Computed values

La5Pb2O12 in C2/m was studied in HSE12, where its volume equals 16.2 Å³ per atom.